## bcc Ta, +2% biaxial strain in the (001) plane
PET-OMAD-S (machine-learned potential) results
energy difference ΔE with respect to the unstrained lattice: 5.009 meV per atom
half-trace of the in-plane stress tensor (compression negative): 2.404 GPa

## SiC (P3m1), -1% uniaxial strain along [1-100]
GFN1-xTB (tight binding) results
energy difference ΔE with respect to the unstrained lattice: 1.212 meV per atom
σ (uniaxial, tension positive): -3.369 GPa

## gamma-AlTi (P4/mmm), -2.4% uniaxial strain along [110], other dimensions held
EAM (force field) results
energy difference ΔE with respect to the unstrained lattice: 6.261 meV per atom
σ (uniaxial, tension positive): -5.136 GPa

## fcc Ag, +4.5% shear strain between [110] and [001]
AM05 results
remark: doubtful
energy difference ΔE with respect to the unstrained lattice: 3.493 meV per atom

## trigonal ordered Mg0.5Zn0.5O (P3m1), +2% biaxial strain in the (0001) plane, other dimensions held
DFT (PBEsol) results
energy difference ΔE with respect to the unstrained lattice: 7.693 meV per atom
half-trace of the in-plane stress tensor (compression negative): 5.834 GPa

## orthorhombic BN (Fmm2), -3% biaxial strain in the (010) plane
DFT (LDA) results
energy difference ΔE with respect to the unstrained lattice: 61.22 meV per atom
half-trace of the in-plane stress tensor (compression negative): -39.43 GPa

## CrB-type BNi, +3% biaxial strain in the (001) plane, other dimensions held
PET-MAD-S 1.6 (machine-learned potential) results
energy difference ΔE with respect to the unstrained lattice: 24.25 meV per atom
half-trace of the in-plane stress tensor (compression negative): 15.37 GPa

## rutile O2Sn (P42/mnm), -2.4% biaxial strain in the (001) plane, other dimensions held
rigid-ion Morse (force field) results
energy difference ΔE with respect to the unstrained lattice: 22.52 meV per atom
half-trace of the in-plane stress tensor (compression negative): -13.34 GPa

## Na2Te (Fm-3m), -1% uniaxial strain along [001]
DFT (LDA) results
energy difference ΔE with respect to the unstrained lattice: 0.280 meV per atom
σ (uniaxial, tension positive): -0.293 GPa

## CsCl-type MgPd (Pm-3m), +2% biaxial strain in the (001) plane
PET-OMAD-S (machine-learned potential) results
energy difference ΔE with respect to the unstrained lattice: 0.336 meV per atom
half-trace of the in-plane stress tensor (compression negative): 0.638 GPa

## trigonal Al2GaP2Sb (P3m1), +1% uniaxial strain along [0001]
DFT (LDA) results
energy difference ΔE with respect to the unstrained lattice: 0.939 meV per atom
σ (uniaxial, tension positive): 1.353 GPa

## trigonal ordered Mg0.5Cd0.5S (P3m1), -1.5% uniaxial strain along [0001]
DFT (PBEsol) results
energy difference ΔE with respect to the unstrained lattice: 1.058 meV per atom
σ (uniaxial, tension positive): -0.866 GPa